First-principles data

compound, symmetry, case, theory, calculated bandgap [eV]
In2Ga3P4As, Imm2, "(100) surface, 4.0 Å film", HSE, 2.1
MoRh2Ni, Amm2, -, HSE12, 0.0
(10-10)-oriented Ta2CoAl3 surface, P63/mmc, film thickness 13.2 Å, HSE, 0.0
Sc2Ni2Se7, Fd-3m, -, HSE, 0.0
(110)-oriented Rh2NiGa3 surface, P4/mmm, film thickness 8.5 Å, SG4, 0.0
(10-11)-oriented Mg3Pd4Al2 surface, P-3m1, film thickness 10.3 Å, HSE, 0.0
WMo2Ru5, Fmm2, -, LDA (VWN), 0.0
NaNiO2, Pmmn, "(100) surface, 8.4 Å film", r2SCAN+rVV10, 0.0